RbMnPuCl₆ (space group P-31c); r2SCAN+U+rVV10; magnetization M: 0.00 μ_B/atom
Ce₃Ru₄Ge₁₃ (space group P4₂mc); r²SCAN; magnetization M: 0.02 μ_B/atom
K₂PuTa₂O₇ (space group I4/mmm); r²SCAN; magnetization M: 0.00 μ_B/atom
LaNiRhSbP (space group P4/nmm); r²SCAN; magnetization M: 0.00 μ_B/atom
RbNpWO6 (space group Imma); r2SCAN+U; magnetization M: 0.00 μ_B/atom
KTiI₃ (space group P1); r2SCAN+U+rVV10; magnetization M: 0.00 μ_B/atom
RbUZrTe₅ (space group Pmma); r2SCAN+rVV10; magnetization M: 0.00 μ_B/atom
NaTl₂NpCl₆ (space group C2/m); r2SCAN+U; magnetization M: 0.40 μ_B/atom
BaEu2V2O8 (space group R-3m); r²SCAN; magnetization M: 1.08 μ_B/atom
Ba₂ZnTcO₆ (space group Fm-3m); r²SCAN; magnetization M: 0.10 μ_B/atom
Mn6CoRu (space group Cmmm); r²SCAN; magnetization M: 1.11 μ_B/atom
La₂ZrFe₉ (space group R-3m); r²SCAN; magnetization M: 1.67 μ_B/atom